First-principles data

We ran r²SCAN+rVV10 on an unsupported (011) nanosheet comprising 8 cationic layers of m-HfO2 (P21/c) (with 5 H2O taken up on each face per 37 Å² cell) (remark: not checked against measurements) and found that its ⟨M–OH⟩ bond length for surface OH shared by 3 metal centers is 2.26 Å, its average net charge from Bader analysis of surface OH attached to 3 metal centers is -0.70 e, its mean net charge (Bader) on surface H2O with no bonded cation neighbours is 0.00 e, its mean surface M–(μ_1-H2O) distance is 2.30 Å and its average Bader charge per surface H2O with 1 cation neighbor is -0.01 e.

We ran r²SCAN+rVV10 on an unsupported (011) nanosheet comprising 8 cationic layers of m-ZrO2 (P21/c) (with 2 H2O taken up on each face per 38 Å² cell) (remark: not checked against measurements) and found that its ⟨M–OH⟩ bond length for surface OH shared by 3 metal centers is 2.28 Å and its average net charge from Bader analysis of surface OH attached to 3 metal centers is -0.70 e.

We ran r²SCAN+rVV10 on an unsupported (10-10) nanosheet of 6 cation layers taken from the wurtzite polymorph of ZnO (P6_3mc) (2×1 cell, with 2 H2O taken up on each face per 34 Å² cell) (remark: not checked against measurements) and found that its ⟨M–OH⟩ bond length for surface OH shared by 3 metal centers is 2.03 Å, its average net charge from Bader analysis of surface OH attached to 3 metal centers is -0.65 e, its mean surface M–(μ_1-H2O) distance is 2.02 Å and its average Bader charge per surface H2O with 1 cation neighbor is 0.02 e.

We ran r²SCAN+rVV10 on an unsupported (110) nanosheet comprising 8 cationic layers of m-Hf0.5Zr0.5O2 (P21/c) (Hf and Zr in alternate planes, with 5 H2O taken up on each face per 38 Å² cell) (remark: not checked against measurements; some molecules are loosely bound and turn easily; sensitive to the arrangement of H) and found that its average bond length of OH bonded to 3 cations on the surface with the lower vacuum level is 2.26 Å, its ⟨q_Bader⟩ for OH coordinated by 3 cations on the lower-E_vac surface is -0.70 e, its mean Bader charge of H2O bound to no cations (at the face with the lower vacuum level) is 0.00 e, its avg. bond length of H2O bound to 1 cation (lower-E_vac face) is 2.21 Å and its average Bader charge of H2O bonded to 1 cation on the surface with the lower vacuum level is -0.01 e.